Calculated properties

WC gives Ba3HfO9Ti2 [Pmm2] (under biaxial strain of +1.6% in the (001) plane) (remark: doubtful) a harmonic mean of the directional hole effective masses of 1.221 m0.
PBE predicts that AlGaIn2O6 [R3] (remark: doubtful) has a harmonic mean of the directional hole effective masses of 1.637 m0.